Simulation summary

r2SCAN run on Ti₂AlC [#194], B trapped at a vacancy of C (remark: not checked against measurements) finished: common logarithm of the vacancy content per matrix atom that puts half of the B in B–vacancy complexes at 100 °C = -27.1, common logarithm of the vacancy content per matrix atom that puts half of the B in B–vacancy complexes at 400 °C = -14.9, common logarithm of the vacancy content per matrix atom that puts half of the B in B–vacancy complexes at 800 °C = -9.3